formula; space group; method; magnetic moment [μB per atom]
orthorhombic PbHfO4; P21212; DFT (r2SCAN); 0.00
monoclinic Be4ZrN4; P2/c; DFT (r2SCAN); 0.00
hexagonal HfNb4O8; P63/mmc; DFT (r2SCAN); 0.00
tetragonal Ba2Ac3As2S3; I4/mmm; DFT (r2SCAN); 0.00
KSc3As2Te2; R-3m; DFT (r2SCAN); 0.00
tetragonal Li8PbHg4Sn3Te16; P-4m2; r²SCAN+rVV10; 0.00
orthorhombic YbNiInGa; Pnma; DFT (r2SCAN); 0.00
orthorhombic Ta4SiTe4; Pbam; DFT (r2SCAN); 0.00